compound & system & theory & remark & result \\
\hline
adsorbed gold cluster of 5 atoms on clean InP(110) & most stable 3D or vertical isomer & r²SCAN+rVV10 & - & minimum intra-cluster Au-Au bond length 2.60 angstrom; distance to the nearest surface P atom 2.27 angstrom; overall charge state of the cluster from Bader charge analysis -0.91 e; μ_spin(cluster), Hirshfeld 0.2 μ_B; cluster–support adhesion energy, E_adh (gas-phase cluster fixed in the adsorbed geometry as reference, positive for binding) 7.46 eV \\
Au_2 adsorbed on pristine rutile TiO2(110) & most stable 3D or vertical isomer & r²SCAN+rVV10 & depends on the slab's thickness & minimum intra-cluster Au-Au bond length 2.46 angstrom; distance to the nearest surface O atom 2.19 angstrom; overall charge state of the cluster from Bader charge analysis 0.00 e; μ_spin(cluster), Hirshfeld 0.0 μ_B; cluster–support adhesion energy, E_adh (gas-phase cluster fixed in the adsorbed geometry as reference, positive for binding) 1.36 eV \\
supported Au6 cluster on low-cristobalite SiO2(101) covered with OSiMe3 at 2.4 groups/nm² and OH at 2.4 groups/nm² & most stable 3D or vertical isomer & r²SCAN+rVV10 & may include a change of the surface itself; an atom lies within the surface & minimum intra-cluster Au-Au bond length 2.58 angstrom; distance to the nearest surface H atom 2.18 angstrom; overall charge state of the cluster from Bader charge analysis -0.03 e; μ_spin(cluster), Hirshfeld 0.0 μ_B; cluster–support adhesion energy, E_adh (gas-phase cluster fixed in the adsorbed geometry as reference, positive for binding) 1.88 eV \\